Simulation summary

- PbNa₂I₄ [Cmmm, No. 65], (001)-plane biaxial strain: -1.2%: PET-OMat-S (machine-learned potential) E(ε) − E(0) 0.697 meV atom⁻¹, average in-plane stress (tensile positive) -0.239 GPa
- VCu₂RbS₄ [Ama2, No. 40], sheared by +6.75% between the [100] and [010] axes: HSE06 average nearest-neighbor distance 2.356 Å, d_min(Rb–first shell) 3.461 Å
- Tl₂PdF₆ [Fm-3m, No. 225]: HSE06 formation energy per atom -1.68 eV/atom
- Ni₅PTe₂ [I4/mmm, No. 139], using the Ni₅AsTe₂ cell parameters: r2SCAN+rVV10 min. optical phonon freq. at Γ (imag. as negative) 82.43 cm-1
- InGaNAs [R3m]: LDA V/N 18.6 Å^3/atom
- YIn₃Sb₂S₆ [Cm, No. 8]: MACE-MPA-0 (machine-learned potential) V/N 26.4 Å^3/atom
- RhPt [R-3m, No. 166]: N12 basal-plane ρλ 3.583 10⁻¹⁶ Ω m², ρλ along the c-axis 3.458 10⁻¹⁶ Ω m²
- Sn₂Mn₂Ba [I4/mmm, No. 139]: r²SCAN density of states within about 0.2 eV of the Fermi energy 0.221 states/eV per atom, largest on-site spin moment 4.259 Bohr magnetons
- AlGaSb₂ [Pmc2₁, No. 26]: r²SCAN formation energy per atom -0.24 eV/atom
- Mg₂SrH₆ [P-31m, No. 162], (11-20)-plane biaxial strain: -0.75%: optPBE-vdW V/N 13.0 Å^3/atom
- BiMgO₃ [R3, No. 146]: MS0 formation energy per atom -1.73 eV/atom
- VNbMgO₂F₈ [Cm, No. 8], ε = +3.6% along [100], all other strain components zero: rVV10 E(ε) − E(0) 2.975 meV atom⁻¹, uniaxial stress (+ tensile, − compressive) 1.715 GPa